r2SCAN meta-GGA predicts that a Ga atom (bonded to 4 O at 1.82 to 1.90 Å) in amorphous In-Ga-Zn oxide (In:Ga:Zn = 1:4:1) (defect-free, quenched sample 8) (remark: such values missed their lab check; a learned potential made the glass) has a ⁷¹Ga NMR quadrupolar coupling parameter C_Q of -17.1 MHz and an asymmetry parameter η of the electric field gradient tensor of 0.48. HSE06 on r2SCAN geometries gives a Ga atom (bonded to 4 O; to 5 O without the defect; 2.77 Å from the defect) at an O vacancy with one H 4.1 Å away (charge -1; as H on metal; the missing O was bonded to 2 Ga and 1 Zn; the metals nearest to the vacant site are Zn at 1.3 Å, Ga at 1.4 Å, Ga at 2.5 Å, Ga at 3.3 Å and Ga at 3.7 Å) in amorphous Ga-Zn mixed oxide with a molar Ga-to-Zn ratio of 2:1 (remark: such values missed their lab check; a learned potential made the glass; metals trap two of the electrons; includes a lasting rearrangement of the glass) a ⁷¹Ga NMR quadrupolar coupling parameter C_Q of -31.5 MHz. r2SCAN meta-GGA gives a Ga atom (bonded to 4 O; 3.14 Å from the defect) at an O vacancy holding one H (charge -1; as H on metal; the missing O was bonded to 1 Ga and 2 Zn; nearest metals Zn at 1.4 Å, Ga at 1.6 Å, Zn at 2.3 Å, Zn at 3.2 Å and Zn at 3.3 Å) in amorphous Ga-Zn mixed oxide with a molar Ga-to-Zn ratio of 1:2 (remark: such values missed their lab check; a learned potential made the glass; metals trap two of the electrons, and in HSE06 such forms are almost never as stable as charge +1; the sign means little, as η is near 1) a ⁷¹Ga NMR quadrupolar coupling parameter C_Q of 25.6 MHz and an asymmetry parameter η of the electric field gradient tensor of 0.91. r2SCAN meta-GGA gives a Ga atom (bonded to 4 O; 2.89 Å from the defect) at an O vacancy with one H 4.1 Å away (charge +1; as H on metal; the missing O was bonded to 3 Ga; the metals nearest to the vacant site are Ga at 2.2 Å, Ga at 2.6 Å, Ga at 2.9 Å, Ga at 3.1 Å and Ga at 3.1 Å) in amorphous In-Ga mixed oxide with a molar In-to-Ga ratio of 1:5 (remark: such values missed their lab check; a learned potential made the glass) a ⁷¹Ga NMR quadrupolar coupling parameter C_Q of 14.8 MHz and an asymmetry parameter η of the electric field gradient tensor of 0.22.